compound; system; functional; remark; ΔΔE_TS (covered − clean, each vs. gas phase) [eV]
reaction Co(Me-amd)2* → Co(CH3NC(CH2)NCH3)(Me-amd)* + H* on Si-terminated CoSi2(111) precovered with 8.1 Cl per nm²; 1.49 nm² cell, Me-amd: N,N'-dimethylacetamidinate; optB88-vdW//rev-vdW-DF2; "the same calculation in rev-vdW-DF2 missed its lab check on clean surfaces' barriers; the surface itself rearranges; the clean surface was searched harder than the layer; it binds differently on the clean surface"; 3.71